Relaxed structures from a DFT study of interstitial C at the threading edge (a-type) dislocation in AlN (P63mc)

They can include metastable forms and reference structures, such as a clean host or a free molecule. Learned potentials proposed many of the starting structures, and made any amorphous part.

The defect in the dipole's cell (Al340CN340, charge +2), relaxed in r2SCAN:
681
Lattice="26.4386 0 -0.0002 1.6211 26.9622 -0.0001 0 0 9.9566" pbc="T T T"
Al 22.2 16.187 0.005
Al 18.049 19.34 0.021
Al 15.074 19.524 0.002
Al 16.891 22.131 0.003
Al 22.142 24.453 -0.001
Al 18.746 24.681 0.005
Al 19.973 22.037 0.059
N 6.208 8.752 1.848
N 8.984 9.055 1.814
N 7.486 11.616 1.85
N 20.868 19.101 1.84
N 23.606 19.282 1.833
N 22.18 0.133 1.899
N 18.915 0.17 1.908
N 25.479 0.241 1.894
N 2.372 0.425 1.892
N 15.596 0.356 1.905
N 5.693 0.597 1.895
N 12.276 0.558 1.902
N 8.984 0.662 1.899
N 20.567 2.81 1.895
N 23.798 2.823 1.892
N 0.632 2.93 1.891
N 17.324 2.89 1.899
N 3.952 3.104 1.893
N 14.023 3.067 1.899
N 7.315 3.306 1.897
N 10.668 3.289 1.9
N 19.009 5.513 1.891
N 22.185 5.478 1.888
N 25.371 5.522 1.888
N 2.158 5.648 1.891
N 15.805 5.629 1.896
N 12.523 5.845 1.903
N 5.456 5.865 1.899
N 8.983 6.242 1.927
N 20.661 8.19 1.881
N 23.722 8.189 1.879
N 17.619 8.283 1.882
N 26.773 8.283 1.877
N 3.333 8.467 1.873
N 14.63 8.46 1.878
N 11.756 8.738 1.852
N 22.194 10.894 1.873
N 19.218 10.963 1.876
N 25.175 10.954 1.871
N 1.681 11.133 1.87
N 16.277 11.138 1.877
N 4.588 11.372 1.863
N 13.375 11.37 1.869
N 10.482 11.614 1.852
N 20.729 13.636 1.87
N 23.669 13.624 1.865
N 17.811 13.816 1.878
N 26.581 13.805 1.868
N 3.058 14.024 1.868
N 14.903 14.038 1.877
N 5.987 14.232 1.863
N 11.977 14.236 1.868
N 8.983 14.305 1.863
N 22.214 16.302 1.864
N 19.327 16.475 1.877
N 25.059 16.478 1.862
N 1.534 16.682 1.869
N 16.429 16.713 1.887
N 4.475 16.876 1.87
N 13.486 16.891 1.879
N 7.473 16.978 1.87
N 10.491 16.983 1.873
N 26.407 19.32 1.862
N 18.033 19.375 1.903
N 2.895 19.512 1.872
N 15.069 19.543 1.891
N 5.919 19.629 1.875
N 12.042 19.645 1.883
N 8.981 19.675 1.878
N 24.219 21.631 1.887
N 20.073 21.913 1.907
N 16.894 22.121 1.905
N 27.453 22.058 1.878
N 4.208 22.218 1.883
N 7.389 22.311 1.886
N 10.558 22.328 1.89
N 13.723 22.262 1.897
N 22.156 24.365 1.924
N 25.508 24.481 1.9
N 18.773 24.615 1.916
N 2.427 24.724 1.891
N 15.464 24.818 1.906
N 5.718 24.885 1.891
N 12.207 24.946 1.899
N 8.97 24.968 1.894
C 23.284 20.65 2.016
Al 18.931 1.999 2.477
Al 22.183 1.963 2.473
Al 25.456 2.055 2.47
Al 2.329 2.222 2.471
Al 15.637 2.164 2.479
Al 5.665 2.402 2.472
Al 12.31 2.367 2.477
Al 8.988 2.478 2.474
Al 20.588 4.619 2.474
Al 23.786 4.63 2.473
Al 0.573 4.73 2.472
Al 17.381 4.698 2.476
Al 3.849 4.894 2.475
Al 14.123 4.864 2.479
Al 7.216 5.1 2.494
Al 10.775 5.082 2.499
Al 19.107 7.313 2.478
Al 22.19 7.276 2.475
Al 25.279 7.32 2.475
Al 1.907 7.44 2.476
Al 16.054 7.427 2.48
Al 4.904 7.629 2.478
Al 13.063 7.614 2.481
Al 7.725 7.932 2.485
Al 10.235 7.921 2.485
Al 20.685 9.979 2.477
Al 23.702 9.977 2.475
Al 17.691 10.078 2.478
Al 26.703 10.075 2.473
Al 3.219 10.262 2.47
Al 14.744 10.259 2.475
Al 6.12 10.523 2.467
Al 11.845 10.514 2.469
Al 8.983 10.752 2.465
Al 19.217 12.743 2.478
Al 22.194 12.666 2.476
Al 25.176 12.73 2.472
Al 1.673 12.922 2.468
Al 16.287 12.931 2.477
Al 4.588 13.153 2.468
Al 13.377 13.157 2.473
Al 7.504 13.363 2.47
Al 10.464 13.363 2.472
Al 20.712 15.394 2.481
Al 23.683 15.375 2.479
Al 17.802 15.599 2.484
Al 26.594 15.581 2.465
Al 3.07 15.806 2.469
Al 14.898 15.827 2.48
Al 6.005 16.001 2.471
Al 11.963 16.008 2.476
Al 8.984 16.071 2.473
Al 22.207 18.032 2.465
Al 19.363 18.239 2.495
Al 25.08 18.229 2.458
Al 1.504 18.457 2.473
Al 16.484 18.501 2.493
Al 4.448 18.656 2.47
Al 13.521 18.673 2.482
Al 7.464 18.756 2.472
Al 10.503 18.761 2.475
Al 26.02 21.038 2.455
Al 18.367 21.132 2.522
Al 2.683 21.283 2.461
Al 15.25 21.321 2.488
Al 5.833 21.41 2.468
Al 12.116 21.428 2.478
Al 8.978 21.459 2.472
Al 23.875 23.601 2.454
Al 20.371 23.7 2.515
Al 27.273 23.837 2.465
Al 17.047 23.909 2.492
Al 4.123 24.004 2.468
Al 7.366 24.101 2.471
Al 10.58 24.119 2.475
Al 13.796 24.053 2.481
Al 22.164 26.253 2.478
Al 25.475 26.331 2.462
Al 18.829 26.425 2.488
Al 2.375 26.519 2.469
Al 15.51 26.619 2.481
Al 5.691 26.681 2.47
Al 12.228 26.749 2.476
Al 8.971 26.77 2.472
Al 21.362 20.747 2.579
N 7.694 7.839 4.337
N 10.268 7.829 4.338
N 6.123 10.496 4.347
N 8.983 10.723 4.322
N 7.51 13.345 4.345
N 10.457 13.344 4.348
N 23.692 15.35 4.35
N 26.607 15.561 4.35
N 22.196 17.948 4.312
N 25.02 18.193 4.326
N 18.931 2.01 4.388
N 22.183 1.976 4.384
N 25.458 2.082 4.379
N 2.328 2.249 4.381
N 15.639 2.18 4.39
N 5.666 2.427 4.387
N 12.308 2.388 4.392
N 8.988 2.499 4.39
N 20.59 4.627 4.379
N 23.785 4.642 4.376
N 0.569 4.747 4.376
N 17.386 4.707 4.382
N 3.842 4.915 4.38
N 14.13 4.879 4.386
N 7.227 5.129 4.389
N 10.759 5.113 4.391
N 19.113 7.309 4.37
N 22.191 7.276 4.369
N 25.273 7.32 4.366
N 1.891 7.434 4.363
N 16.07 7.415 4.368
N 4.871 7.604 4.356
N 13.096 7.587 4.361
N 20.683 9.971 4.364
N 23.704 9.971 4.362
N 17.686 10.062 4.365
N 26.708 10.063 4.36
N 3.223 10.245 4.358
N 14.74 10.239 4.364
N 11.842 10.486 4.351
N 19.203 12.724 4.362
N 22.193 12.655 4.359
N 25.188 12.715 4.356
N 1.687 12.904 4.357
N 16.274 12.913 4.367
N 4.599 13.137 4.355
N 13.365 13.137 4.361
N 20.695 15.363 4.354
N 17.796 15.584 4.371
N 3.072 15.798 4.358
N 14.892 15.812 4.37
N 6.008 15.991 4.356
N 11.957 15.995 4.362
N 8.983 16.062 4.356
N 19.391 18.228 4.374
N 1.449 18.463 4.363
N 16.506 18.491 4.383
N 4.427 18.652 4.364
N 13.531 18.667 4.376
N 7.457 18.754 4.365
N 10.504 18.758 4.369
N 21.558 20.726 4.442
N 18.468 21.14 4.434
N 25.853 21.083 4.381
N 2.632 21.29 4.377
N 15.288 21.326 4.4
N 5.814 21.418 4.376
N 12.128 21.434 4.384
N 8.976 21.466 4.377
N 23.89 23.615 4.368
N 20.409 23.684 4.426
N 17.072 23.917 4.406
N 27.252 23.854 4.382
N 4.11 24.019 4.381
N 7.362 24.117 4.381
N 10.583 24.132 4.384
N 13.807 24.066 4.393
N 22.165 26.258 4.395
N 18.838 26.431 4.402
N 25.479 26.368 4.376
N 2.37 26.544 4.381
N 15.515 26.636 4.395
N 5.689 26.704 4.383
N 8.972 26.789 4.385
N 12.229 26.767 4.389
Al 5.446 5.875 4.934
Al 12.533 5.854 4.938
Al 8.981 6.301 4.857
Al 6.214 8.715 4.949
Al 8.984 8.995 4.936
Al 18.903 0.213 4.968
Al 22.183 0.183 4.963
Al 25.499 0.3 4.959
Al 15.587 0.388 4.97
Al 2.383 0.464 4.96
Al 5.698 0.625 4.96
Al 12.27 0.584 4.965
Al 8.983 0.684 4.961
Al 20.565 2.839 4.962
Al 17.318 2.919 4.963
Al 23.804 2.856 4.959
Al 0.64 2.967 4.957
Al 3.956 3.135 4.955
Al 14.019 3.095 4.961
Al 7.316 3.334 4.951
Al 10.665 3.318 4.953
Al 19.011 5.525 4.959
Al 22.186 5.491 4.959
Al 25.37 5.537 4.956
Al 15.812 5.641 4.955
Al 2.152 5.663 4.95
Al 20.66 8.184 4.962
Al 23.722 8.184 4.96
Al 17.619 8.273 4.963
Al 26.773 8.274 4.959
Al 14.635 8.442 4.962
Al 3.33 8.451 4.958
Al 11.752 8.701 4.952
Al 19.206 10.939 4.966
Al 22.193 10.874 4.965
Al 25.185 10.931 4.962
Al 1.696 11.107 4.959
Al 16.263 11.114 4.965
Al 4.604 11.346 4.956
Al 13.36 11.344 4.96
Al 7.499 11.585 4.954
Al 10.469 11.582 4.956
Al 20.71 13.593 4.969
Al 23.677 13.579 4.966
Al 17.791 13.787 4.969
Al 26.607 13.763 4.96
Al 3.08 13.998 4.958
Al 14.882 14.01 4.966
Al 6.005 14.209 4.958
Al 11.961 14.212 4.962
Al 8.984 14.286 4.958
Al 22.191 16.208 4.96
Al 19.312 16.441 4.98
Al 25.092 16.385 4.963
Al 1.551 16.656 4.963
Al 16.413 16.685 4.976
Al 4.491 16.856 4.962
Al 13.474 16.87 4.971
Al 7.479 16.965 4.962
Al 10.487 16.969 4.964
Al 20.894 19.064 5.027
Al 18.05 19.345 4.994
Al 26.349 19.299 4.979
Al 2.88 19.497 4.968
Al 15.076 19.527 4.983
Al 5.916 19.623 4.965
Al 12.043 19.638 4.972
Al 8.981 19.671 4.966
Al 16.921 22.127 5.001
Al 27.45 22.083 4.979
Al 4.206 22.231 4.966
Al 7.39 22.322 4.965
Al 10.56 22.336 4.968
Al 13.729 22.27 4.977
Al 22.132 24.447 4.974
Al 18.771 24.635 4.989
Al 25.563 24.6 4.959
Al 2.444 24.764 4.964
Al 15.46 24.839 4.977
Al 5.726 24.91 4.963
Al 8.973 24.988 4.964
Al 12.205 24.964 4.968
Al 23.523 18.859 5.074
Al 20.203 21.887 5.071
Al 24.315 21.972 5.089
N 11.756 8.737 6.83
N 6.208 8.752 6.827
N 8.984 9.055 6.792
N 25.177 10.948 6.848
N 1.682 11.131 6.849
N 4.588 11.373 6.842
N 13.374 11.371 6.847
N 7.486 11.617 6.828
N 10.481 11.614 6.83
N 20.721 13.614 6.847
N 23.672 13.603 6.842
N 26.585 13.798 6.847
N 3.057 14.027 6.847
N 5.987 14.233 6.842
N 11.977 14.237 6.846
N 8.983 14.305 6.841
N 22.2 16.228 6.821
N 25.068 16.446 6.84
N 1.528 16.686 6.849
N 4.473 16.878 6.848
N 7.472 16.979 6.848
N 26.343 19.327 6.846
N 22.183 0.149 6.88
N 18.915 0.182 6.884
N 25.485 0.256 6.873
N 2.372 0.425 6.871
N 15.601 0.351 6.884
N 5.693 0.595 6.874
N 12.278 0.554 6.881
N 8.985 0.66 6.878
N 20.566 2.815 6.873
N 23.8 2.828 6.871
N 0.635 2.935 6.87
N 17.323 2.893 6.877
N 3.953 3.104 6.871
N 14.024 3.065 6.877
N 7.315 3.305 6.876
N 10.669 3.288 6.878
N 19.008 5.514 6.869
N 22.185 5.478 6.866
N 25.372 5.523 6.866
N 2.159 5.649 6.87
N 15.804 5.63 6.874
N 12.523 5.844 6.881
N 5.457 5.865 6.878
N 8.983 6.242 6.906
N 20.66 8.188 6.858
N 23.722 8.187 6.857
N 17.618 8.281 6.86
N 26.774 8.281 6.855
N 3.334 8.467 6.851
N 14.63 8.46 6.856
N 22.194 10.887 6.851
N 19.214 10.956 6.853
N 16.276 11.138 6.856
N 17.811 13.817 6.858
N 14.902 14.039 6.856
N 19.334 16.476 6.865
N 16.431 16.715 6.865
N 13.487 16.891 6.857
N 10.491 16.983 6.851
N 20.917 19.103 6.899
N 23.502 19.083 6.859
N 18.054 19.37 6.876
N 2.872 19.511 6.852
N 15.08 19.54 6.87
N 5.91 19.629 6.854
N 12.046 19.644 6.862
N 8.979 19.675 6.857
N 24.087 21.841 6.906
N 16.955 22.105 6.903
N 27.4 22.05 6.871
N 4.192 22.213 6.865
N 7.385 22.31 6.865
N 10.561 22.326 6.869
N 13.74 22.258 6.879
N 22.165 24.422 6.895
N 25.523 24.538 6.871
N 18.8 24.593 6.902
N 2.423 24.722 6.871
N 15.476 24.808 6.887
N 5.716 24.882 6.87
N 12.211 24.943 6.878
N 8.971 24.967 6.872
N 20.302 21.85 6.97
Al 22.138 20.613 7.344
Al 2.33 2.223 7.45
Al 3.22 10.262 7.449
Al 6.12 10.523 7.445
Al 11.845 10.514 7.447
Al 8.983 10.753 7.444
Al 1.675 12.92 7.448
Al 4.588 13.155 7.446
Al 7.503 13.364 7.449
Al 3.065 15.812 7.447
Al 6.002 16.003 7.449
Al 1.461 18.471 7.447
Al 4.433 18.658 7.448
Al 7.46 18.757 7.45
Al 18.517 21.12 7.446
Al 25.865 21.064 7.431
Al 2.649 21.282 7.445
Al 5.824 21.409 7.447
Al 23.874 23.661 7.44
Al 27.257 23.842 7.446
Al 4.117 24.001 7.448
Al 7.365 24.1 7.45
Al 2.374 26.52 7.449
Al 5.69 26.679 7.449
Al 18.929 2.005 7.454
Al 22.183 1.972 7.452
Al 25.46 2.063 7.45
Al 15.638 2.161 7.455
Al 5.665 2.402 7.451
Al 12.311 2.365 7.455
Al 8.988 2.477 7.453
Al 20.587 4.621 7.453
Al 23.787 4.633 7.451
Al 0.574 4.732 7.451
Al 17.38 4.699 7.454
Al 3.85 4.894 7.453
Al 14.123 4.863 7.457
Al 7.216 5.1 7.472
Al 10.775 5.082 7.477
Al 19.106 7.313 7.456
Al 22.19 7.276 7.454
Al 25.279 7.32 7.453
Al 1.908 7.44 7.455
Al 16.053 7.426 7.458
Al 4.904 7.629 7.456
Al 13.063 7.614 7.459
Al 7.725 7.932 7.464
Al 10.235 7.921 7.464
Al 20.683 9.976 7.455
Al 23.703 9.974 7.453
Al 17.688 10.075 7.456
Al 26.705 10.072 7.452
Al 14.743 10.259 7.453
Al 19.211 12.733 7.457
Al 22.192 12.657 7.453
Al 25.18 12.721 7.451
Al 16.286 12.932 7.455
Al 13.377 13.158 7.451
Al 10.464 13.363 7.45
Al 20.702 15.365 7.459
Al 23.685 15.351 7.451
Al 17.804 15.604 7.46
Al 26.595 15.575 7.45
Al 14.9 15.83 7.458
Al 11.964 16.009 7.454
Al 8.984 16.072 7.451
Al 22.187 17.927 7.464
Al 25.013 18.211 7.452
Al 19.395 18.258 7.467
Al 16.504 18.507 7.467
Al 13.528 18.674 7.459
Al 10.504 18.762 7.453
Al 15.284 21.318 7.458
Al 12.124 21.428 7.454
Al 8.978 21.458 7.45
Al 20.428 23.659 7.462
Al 17.072 23.898 7.464
Al 13.804 24.05 7.458
Al 10.582 24.118 7.453
Al 22.16 26.271 7.455
Al 18.839 26.415 7.454
Al 25.481 26.354 7.452
Al 15.515 26.613 7.457
Al 12.229 26.747 7.454
Al 8.972 26.769 7.451
N 19.113 7.309 9.348
N 22.191 7.276 9.347
N 25.274 7.319 9.345
N 1.891 7.433 9.342
N 16.069 7.416 9.347
N 4.87 7.604 9.335
N 13.096 7.588 9.339
N 7.693 7.839 9.315
N 10.268 7.83 9.316
N 20.683 9.97 9.343
N 23.704 9.97 9.341
N 17.685 10.062 9.344
N 26.709 10.062 9.339
N 3.222 10.245 9.337
N 14.74 10.239 9.342
N 6.123 10.496 9.325
N 11.841 10.486 9.329
N 8.983 10.723 9.301
N 19.202 12.721 9.342
N 22.193 12.652 9.339
N 25.19 12.712 9.336
N 1.685 12.906 9.337
N 16.275 12.914 9.345
N 4.599 13.137 9.333
N 13.365 13.137 9.339
N 7.51 13.345 9.324
N 10.456 13.344 9.326
N 23.694 15.34 9.329
N 20.698 15.354 9.34
N 17.798 15.588 9.348
N 26.597 15.567 9.337
N 3.069 15.799 9.337
N 14.893 15.812 9.348
N 6.007 15.991 9.334
N 11.957 15.995 9.34
N 8.983 16.062 9.335
N 22.205 17.891 9.329
N 19.395 18.243 9.35
N 25.008 18.194 9.328
N 1.445 18.463 9.336
N 4.424 18.652 9.341
N 7.456 18.754 9.343
N 10.503 18.758 9.347
N 22.499 20.65 9.288
N 18.931 2.015 9.367
N 22.184 1.976 9.364
N 25.457 2.076 9.36
N 2.327 2.247 9.359
N 15.637 2.186 9.367
N 5.666 2.426 9.365
N 12.308 2.389 9.37
N 8.988 2.499 9.368
N 20.59 4.627 9.357
N 23.786 4.641 9.355
N 0.568 4.746 9.355
N 17.386 4.708 9.36
N 3.842 4.914 9.359
N 14.129 4.881 9.364
N 7.226 5.129 9.368
N 10.758 5.114 9.369
N 16.511 18.493 9.362
N 13.531 18.666 9.353
N 18.476 21.127 9.382
N 25.815 21.073 9.35
N 2.619 21.29 9.356
N 15.285 21.321 9.37
N 5.811 21.418 9.353
N 12.127 21.433 9.36
N 8.975 21.466 9.354
N 23.863 23.631 9.382
N 20.407 23.714 9.397
N 17.074 23.919 9.384
N 27.24 23.852 9.361
N 4.106 24.019 9.359
N 7.361 24.116 9.359
N 10.583 24.132 9.362
N 13.808 24.065 9.37
N 22.159 26.264 9.381
N 25.474 26.35 9.369
N 2.368 26.54 9.36
N 18.835 26.451 9.372
N 15.515 26.638 9.372
N 5.688 26.703 9.361
N 8.972 26.789 9.363
N 12.229 26.767 9.367
Al 24.032 21.798 9.673
Al 8.981 6.301 9.835
Al 23.484 19.069 9.794
Al 18.904 0.22 9.947
Al 22.184 0.179 9.94
Al 25.494 0.288 9.937
Al 15.582 0.399 9.947
Al 2.381 0.462 9.938
Al 5.698 0.624 9.938
Al 12.268 0.586 9.943
Al 8.983 0.685 9.939
Al 20.566 2.839 9.94
Al 17.318 2.922 9.941
Al 23.804 2.854 9.937
Al 0.639 2.964 9.935
Al 3.955 3.135 9.934
Al 14.018 3.098 9.938
Al 7.316 3.334 9.929
Al 10.665 3.319 9.931
Al 19.011 5.526 9.938
Al 22.186 5.491 9.937
Al 25.37 5.536 9.934
Al 15.811 5.642 9.934
Al 2.152 5.662 9.929
Al 5.445 5.875 9.912
Al 12.532 5.855 9.916
Al 20.66 8.184 9.941
Al 23.722 8.184 9.939
Al 17.619 8.273 9.942
Al 26.773 8.274 9.937
Al 14.634 8.443 9.941
Al 3.329 8.451 9.936
Al 6.214 8.715 9.927
Al 11.751 8.701 9.93
Al 8.984 8.995 9.914
Al 19.205 10.938 9.945
Al 22.193 10.872 9.943
Al 25.185 10.93 9.941
Al 1.695 11.108 9.937
Al 16.263 11.115 9.943
Al 4.604 11.346 9.934
Al 13.36 11.344 9.939
Al 7.499 11.585 9.932
Al 10.469 11.582 9.934
Al 20.71 13.588 9.949
Al 23.68 13.576 9.944
Al 17.791 13.788 9.946
Al 26.603 13.768 9.937
Al 3.079 13.999 9.936
Al 14.882 14.011 9.944
Al 6.005 14.209 9.936
Al 11.961 14.212 9.94
Al 8.984 14.286 9.936
Al 25.074 16.409 9.934
Al 1.546 16.659 9.937
Al 4.488 16.857 9.939
Al 13.473 16.87 9.948
Al 7.478 16.965 9.939
Al 10.487 16.969 9.942
Al 26.342 19.304 9.934
Al 2.875 19.498 9.941
Al 5.914 19.623 9.941
Al 12.043 19.637 9.949
Al 8.98 19.671 9.943
Al 27.409 22.072 9.927
Al 4.199 22.229 9.939
Al 7.388 22.322 9.941
Al 10.558 22.336 9.945
Al 25.534 24.555 9.94
Al 2.436 24.757 9.939
Al 5.724 24.909 9.94
Al 8.973 24.988 9.942
Al 12.204 24.965 9.946
Al 19.317 16.438 9.952
Al 16.412 16.685 9.954
Al 20.93 19.01 9.952
Al 13.724 22.269 9.952
Al 15.455 24.844 9.954
